DFT results

- cubic Al₄Sb₃As [P-43m, no. 215], point defect Fe(Al), alloy with ordered site occupancies: DD-RSH-CAM distance from the Fe atom to its nearest neighbour, As (charge 0) 2.51 Å, displacement of the Fe atom from the lattice site (charge 0) 0.07 Å, distance from the Fe atom to its nearest neighbour, As (charge -1) 2.53 Å, displacement of the Fe atom from the lattice site (charge -1) 0.10 Å